Crystal  Method  Remark  Neutral-defect formation energy versus bcc W and bcc Mo [eV]
tungsten atom replacing molybdenum in a free-standing 2H-MoTe$_2$ monolayer  r2SCAN+rVV10  not checked against measurements  0.66